* a-InGaZnO4, O atom (bonded to 2 In and 2 Ga; 2.50 Å from the defect) at interstitial H (charge +1; as a hydroxyl; nearest metals Zn at 2.2 Å, Ga at 2.4 Å, In at 2.7 Å, Ga at 2.8 Å and In at 2.9 Å): r2SCAN (remark: not checked against measurements; a learned potential made the glass; without the cell's charged background, about 0.2 eV higher per unit of positive charge; with the core hole its sign may differ) initial-state O 1s binding energy relative to the average for oxygen in the defect-free film -0.02 eV, change in the atom's initial-state O 1s binding energy on introducing the defect 0.07 eV